Computed values

formula	space group	method	electronic contribution to the dielectric constant (r2SCAN)
NaSbBr2F2	P-1	r2SCAN, on the structure from r2SCAN	3.55
monoclinic PbCdP2Se6	P2_1, no. 4	r2SCAN, on the structure from r2SCANh	7.63